DFT results

Cu (Fm-3m), interstitial F at the (111) extrinsic stacking fault; DFT (r2SCAN) (remark: not checked against measurements); E_seg at the most favorable fault site, negative for attraction to the fault -0.157 eV
GaInZnO4 (R3m, No. 160), substitutional boron on the zinc site, ordered structure, +1 charge state; hybrid DFT (HSE06) (remark: its small supercell probably lowers the symmetry); on-site force constant of B along the softest direction 20.3 eV/Å²; on-site force constant of B along the intermediate principal axis 20.7 eV/Å²; on-site IFC of B (stiffest axis) 20.8 eV/Å²
gaseous In(OiPr), name: isopropoxoindium; ωB97M-V without VV10//ωB97X-D3(BJ); dipole moment μ 1.50 D
gaseous HfCp2(OMe), name: bis(cyclopentadienyl)(methoxo)hafnium; r2SCAN-D4//ωB97X-D3(BJ) (remark: not checked against measurements; more diffuse functions might bind the anion more; the ion is at best metastable); EA_ad 0.03 eV; anion vertical electron detachment energy (VEDE) 0.09 eV
CH3CH(C)OH adsorbed on Co(0001); RPBE//rev-vdW-DF2 (remark: the same calculation in rev-vdW-DF2 missed its lab check); ΔEf (vs. CH4(g), H2O(g), H2(g)) 3.93 eV
m-ZrO2(-111) fluorinated to 18.0 F per nm², ligand transfer F* + AlCl(CH3)2 → CH3* + AlFCl(CH3), which hands CH3 to a top Zr atom (originally bonded to 5 F and 3 O), 1.33 nm² cell; HSE06-D3(BJ)//r2SCAN+rVV10 (remark: r2SCAN+rVV10 missed its lab check on barriers; a higher saddle may lie on the way; a lower path may exist; the barrier may be largely the molecule's release from another site; the starting site has a lower form; the surface is metastable, as it has a lower form); ΔE‡ relative to the adsorbed state 1.26 eV; ΔETS (relative to the separated reactants) -0.34 eV; transition-state energy relative to the adsorbed products 0.98 eV; overall barrier including desorption (largest rise from any state to a later one) 1.86 eV
S_Si in NiSi2(111) (Si termination, depth 1.4 Å); RPBE on rescaled rev-vdW-DF2 geometries (remark: the same calculation in rev-vdW-DF2 missed its lab check on pure metals; metastable, as the impurity lies lower away from the site); substitutional formation energy E_f (μ_S from gaseous H2S minus H2, μ_Si from bulk solid Si) 1.82 eV; E_segr from a like site at 4.6 Å depth to this site (negative if exothermic) 0.18 eV
a-In–Ga–Zn–O with cation ratio In:Ga:Zn = 2:3:1, Ga atom (bonded to 4 O; 3.32 Å from the defect) at interstitial H (charge +1; as a hydroxyl; nearest metals In at 2.7 Å, In at 2.8 Å, In at 2.9 Å, In at 2.9 Å and In at 3.0 Å); LAK on r2SCAN geometries (remark: such values missed their lab check; a learned potential made the glass); C_Q(⁷¹Ga) 11.8 MHz
the reaction TaH2* + H* → TaH* + H2* on N-terminated ε-TaN(10-11); optB88-vdW//rev-vdW-DF2 (remark: the same calculation in rev-vdW-DF2 missed its lab check; freeing the products takes more than this barrier; an earlier saddle may be higher; a reactant or product has no intact minimum); ETS − EIS, with the reactants adsorbed separately as the initial state 1.53 eV
loss of one H atom from adsorbed CH2OH to the surface, forming HCHO* and H*, on Si-terminated CoSi2(111); rev-vdW-DF2 (remark: this method missed its lab check); activation energy from the adsorbed reactant 0.77 eV
amorphous indium gallium oxide with an atomic In:Ga ratio of 1:2, O atom (bonded to 1 In and 2 Ga at 1.84 to 2.19 Å), defect-free, quenched sample 2; r2SCAN with semicore states (remark: such values missed their lab check; a learned potential made the glass); C_Q(¹⁷O) 4.97 MHz
amorphous In-Zn oxide (In:Zn = 2:1), In atom (bonded to 6 O; 2.92 Å from the defect) at interstitial H (charge -1; as a hydroxyl; nearest metals Zn at 2.3 Å, Zn at 2.5 Å, In at 2.7 Å, In at 2.9 Å and In at 2.9 Å); DFT (r2SCAN) (remark: not checked against measurements; a learned potential made the glass; it may ionize in a larger cell; metals trap two of the electrons, and in HSE06 such forms are almost never as stable as charge +1; includes a lasting rearrangement of the glass; without the cell's charged background, about 0.2 eV higher per unit of positive charge; with the core hole its sign may differ); initial-state chemical shift of the In 1s binding energy from its mean in the defect-free film 0.09 eV; initial-state contribution to the In 1s binding energy shift, referenced to the same atom with no defect present 0.17 eV
clean (0001) facet of Ru, trimethylaluminium adsorbed on a full inhibitor layer of butanethiol (bound by BuSH → C4H9S* + ½ H2; 5.7 per nm²), less one molecule per cell,, 1.57 nm² cell, gas at 10 Pa; transition-state theory on optB88-vdW//r2SCAN+rVV10 (remark: not checked against measurements; with estimated vibrations); log₁₀ of the equilibrium fractional surface coverage of the undissociated molecule at 250 °C, reactions excluded -7.2
reaction SiHF3* → SiF3* + H* on Ru/Si-terminated CsCl-type RuSi(110); RPBE//rev-vdW-DF2 (remark: a pose with a barely broken bond is lower; the path may rise further; it probably has a faster way to split; only an estimate, as no saddle converged; the reactant is unbound in this method, so this means little; the top lies below the separated reactants or products); activation energy from the adsorbed reactant -0.04 eV
amorphous TiO2 with 4.1 OH per nm², reaction O-H* + Ru(tmm)(CO)3 → O-Ru(CO)3(tmm·H)* (Ru(tmm)(CO)3 = tricarbonyl(trimethylenemethane)ruthenium) at a full inhibitor layer of trimethoxy(propyl)silane (bound by Si(nPr)(OMe)3 + H* → SiC5H13O2* + CH4O; 2.0 per nm²), less one molecule per cell,, 1.46 nm² cell, gas at 10 Pa; transition-state theory on HSE06-D3(BJ)//r2SCAN+rVV10 (remark: not checked against measurements; one patch of a glass that a learned potential made; with estimated vibrations); Arrhenius activation energy for reaction from the adsorbed state (250 °C) 1.34 eV; log10(k/s⁻¹) from the adsorbed state at 250 °C -0.4; log10(k_rev/s⁻¹) at 250 °C 1.9; log10(forward TOF / s⁻¹) at 250 °C, without the back reaction -6.0
tetragonal (P42/nmc) ZrO2 with Si on 6.25% of the cation sites, clamped to the polar phase's (001) plane at -2% biaxial strain, in its own lowest orientation, one quasi-random Zr30Si2O64 cell; DFT-LDA (remark: not checked against measurements); mean optical dielectric constant 5.45
gaseous IrF3; ωB97M-V//PBE0-D3(BJ); ground-state spin multiplicity (2S+1) 3
amorphous Si3N4 surface with 4.3 NH2 nm⁻² and 4.3 NH nm⁻², Mo(CO)6 adsorbed on a full inhibitor layer of benzotriazole (bound by benzotriazole + NH2* → C6H4N3* + NH3; 3.4 per nm²), less one molecule per cell,, 1.16 nm² cell, gas at 10 Pa; transition-state theory on ωB97M-V//r2SCAN+rVV10 (remark: not checked against measurements; one patch of a glass that a learned potential made; the slab has a lower form; with estimated vibrations); log₁₀ of the equilibrium fractional surface coverage of the undissociated molecule at 250 °C, reactions excluded -5.9
polar orthorhombic (Pca21) Hf0.5Zr0.5O2 with Sn on 6.25% of the cation sites, stress-free, one quasi-random Hf15Zr15Sn2O64 cell; r2SCAN+rVV10 (remark: not checked against measurements); a-axis length 5.255 Å; b 5.036 Å; c lattice parameter 5.064 Å
a-In–Ga–Zn–O with cation ratio In:Ga:Zn = 1:3:2, O atom (bonded to 3 Ga; 2.80 Å from the defect) at an O vacancy (charge +2; the missing O was bonded to 3 Ga; nearest metals Ga at 1.9 Å, Ga at 1.9 Å, Ga at 2.4 Å, Zn at 2.7 Å and Zn at 3.1 Å); LAK on r2SCAN geometries (remark: such values missed their lab check; a learned potential made the glass); C_Q(¹⁷O) 4.00 MHz
C (Fd-3m), Hf on C's site; DD-RSH-CAM; ZPL of the conduction-band-to-defect transition (initial charge state +1) 4.86 eV; relaxation energy for electron capture in charge state +1 0.38 eV; average phonon energy ⟨ħω⟩ for electron trapping at a defect of charge +1 96 meV; Huang–Rhys factor (lower bound) for electron capture in the +1 charge state 4.0; configuration-coordinate crossing-point barrier for electron capture by the +1 charge state 13.12 eV; peak emission energy Eem for electron capture at charge +1 (if radiative) 4.48 eV
B in place of one Rh atom in the top plane of the stepped Rh(211) surface, B relaxes off the site; rev-vdW-DF2; h_B above the clean-surface top atomic plane -0.88 Å; off-site displacement of B 1.11 Å; closest boron–rhodium contact distance 2.05 Å; q_Bader(B) 0.26 e; greatest distance moved by a host atom 0.12 Å
GaN, As incorporated on the N sublattice adjacent to the Ga vacancy (AsN–VGa), net spin 1 μB at charge -2 and 0 μB at charge -3; HISS (remark: such values missed their lab check); classical (Franck-Condon) emission energy for radiative electron capture at charge -2 0.19 eV; vertical defect-to-conduction-band transition energy, initial charge -3 1.32 eV; vertical transition energy for radiative hole capture, initial charge state -3 2.74 eV; vertical photoionisation energy for hole release from charge state -2 3.87 eV
polar orthorhombic (Pca21) Hf0.5Zr0.5O2 with Gd on 6.25% of the cation sites and compensating vacancies on 1.56% of the O sites, clamped to the polar phase's (001) plane at -2% biaxial strain, in its own lowest orientation, one quasi-random Hf15Zr15Gd2O63 cell; DFT (r2SCAN) (remark: not checked against measurements); total energy relative to the ferroelectric orthorhombic (Pca2_1) film -22.9 meV per formula unit